compound & space group & system & method & remark & result \\
\hline
Mg6GeO8 & Fm-3m & interstitial O & r²SCAN with HSE06 band edges & - & transition level below conduction band (-1/-2) 0.75 eV \\
cation-ordered rock-salt Li$_{3}$NbO$_{4}$ & - & fluorine-on-oxygen substitution (F$_{O}$), site 24g at 0.12 0.12 0.64 & r²SCAN with HSE06 band edges & - & transition level below conduction band (+1/0) 0.88 eV; transition level below conduction band (0/-1) 0.58 eV \\
In$_{6}$TeO$_{12}$ & R$\bar{3}$ & oxygen self-interstitial (O$_{i}$) & r²SCAN with HSE06 band edges & - & transition level below conduction band (0/-2) 0.19 eV \\
V$_{2}$O$_{3}$(SeO$_{4}$)$_{2}$ & C2/c & molybdenum-on-vanadium substitution (Mo$_{V}$) & r²SCAN with HSE06 band edges & - & transition level below conduction band (0/-1) 0.32 eV \\
NbVO$_{5}$ & Pnma & vacant oxygen site (Va$_{O}$), site 4a at 0 0 0 & r²SCAN with HSE06 band edges & further charges may be stable; The perfect crystal gains by a distortion that a defect or a carrier set off in another calculation, so it is probably unstable at 0 K, and these numbers are for the undistorted form & transition level below conduction band (+2/+1) 0.15 eV \\
β-BaZrF$_{6}$ & - & vacant fluorine site (Va$_{F}$), site 16o at 0.19 0.13 0.75 & DD-RSH-CAM & - & transition level below conduction band (0/-1) 1.49 eV \\
monoclinic HfMo$_{2}$O$_{8}$ & C2/c & iron-on-hafnium substitution (Fe$_{Hf}$) & r²SCAN with HSE06 band edges & - & transition level below conduction band (-1/-2) 0.57 eV \\
TiSn$_{9}$O$_{20}$ & C2/m & chlorine-on-oxygen substitution (Cl$_{O}$), site 4i at 0.06 0 0.25 & r²SCAN with HSE06 band edges & further charges may be stable & transition level below conduction band (+1/0) 0.33 eV \\
BaSr$_{3}$O$_{4}$ & Cmmm & strontium self-interstitial (Sr$_{i}$) & r²SCAN with HSE06 band edges & further charges may be stable & transition level below conduction band (+2/+1) 0.41 eV \\
PtOF2 & Pca21 & Cl on O's site & r²SCAN+rVV10 with HSE06 band edges & further charges may be stable & transition level below conduction band (+1/0) 0.77 eV \\
BaTi2F10 & C2/c & interstitial H & r²SCAN with HSE06 band edges & - & transition level below conduction band (+1/0) 0.93 eV \\
BaNbSbO6 & P-31c & Cr on Nb's site & r²SCAN with HSE06 band edges & - & transition level below conduction band (-1/-2) 0.58 eV \\
BaTiO$_{3}$ & C222$_{1}$ & niobium-on-titanium substitution (Nb$_{Ti}$), site 4a at 0.03 0 0 & DD-RSH-CAM & further charges may be stable & transition level below conduction band (+1/0) 0.39 eV \\
La4SiO8 & Pnma & O vacancy, site 8d at 0.0 0.51 0.26 & r²SCAN with HSE06 band edges & - & transition level below conduction band (-1/-2) 0.41 eV \\
Ba$_{2}$LaTaO$_{6}$ & P2$_{1}$/c & yttrium-on-barium substitution (Y$_{Ba}$) & r²SCAN with HSE06 band edges & further charges may be stable & transition level below conduction band (+1/0) 0.37 eV \\
MgTi2O2(PO4)2 & P21/c & Ti on Mg's site & r²SCAN with HSE06 band edges & further charges may be stable & transition level below conduction band (+1/0) 0.93 eV \\
RbHfF$_{5}$ & Cmce & tantalum-on-hafnium substitution (Ta$_{Hf}$) & HSE & - & transition level below conduction band (0/-1) 0.80 eV \\
PbSb2O6-type CaSb2O6 & P-31m & W on Sb's site & r²SCAN with HSE06 band edges & - & transition level below conduction band (+1/0) 0.94 eV \\
Y$_{3}$CuO$_{6}$ & P$\bar{1}$ & yttrium self-interstitial (Y$_{i}$) & r²SCAN with HSE06 band edges & further charges may be stable & transition level below conduction band (+2/+1) 0.17 eV \\
2H-MoS2 & P63/mmc & interstitial As & HSE & further charges may be stable & transition level below conduction band (+2/+1) 0.92 eV; transition level above valence band (+1/-1) 0.53 eV \\
Y$_{2}$ScN$_{3}$ & P$\bar{3}$m1 & manganese-on-scandium substitution (Mn$_{Sc}$) & r²SCAN with HSE06 band edges & further charges may be stable & transition level below conduction band (+1/0) 0.11 eV \\
TiGeO$_{4}$ & Cmmm & hydrogen in an interstitial position (H$_{i}$) & DD-RSH-CAM & further charges may be stable & transition level below conduction band (+1/0) 0.27 eV \\
C$_{11}$H$_{16}$Cl$_{3}$N$_{5}$Pd & P$\bar{1}$ & vacant carbon site (Va$_{C}$) & HSE & - & transition level below conduction band (-1/-2) 0.20 eV \\
Cs(NH$_{3}$)NH$_{2}$ & Pnma & copper in an interstitial position (Cu$_{i}$) & HSE & - & transition level below conduction band (+1/-1) 0.27 eV \\